First-principles data

PET-OMat-S (machine-learned potential) run on Pb3SnSe3Te [P4mm], neutral lead-on-tellurium antisite, 32-atom host supercell, chemical potentials taken from the elemental phases (remark: doubtful: it includes the strain energy of another functional's geometry) finished: defect formation energy = 1.7 eV